First-principles data

1. gaseous AsH2(NH2), name: aminoarsine: binary-encounter-Bethe (BEB) theory on G0W0 levels//ωB97X-D3(BJ) (remark: not checked against measurements) electron energy E_max at peak ionization cross section 65 eV
2. lone Se atom on free-standing monolayer h-BN with a four-atom defect hole consisting of one N site and its three neighbouring sites, landing-site geometry: HSE06-D3(BJ) on r²SCAN+rVV10 geometries (remark: bonds of the sheet break open) net magnetic moment 0.00 μB, largest antiparallel atomic moment, magnitude in the PAW sphere 0.57 μB, maximum atomic magnetic moment, absolute value integrated over the PAW sphere 0.57 μB, calculated Γ-point band gap (68-atom sheet supercell) 1.49 eV